Task: estimate the r2SCAN result for NbMn3Rh4 in P4/mmm.
Answer: ρλ along the worst axis 51.2 ×10⁻¹⁶ Ω m² and current spin polarization 23 %

Q: What does HSE06 give for C14H13NO4 in Pc?
A: The computed band gap E_g is 3.69 eV.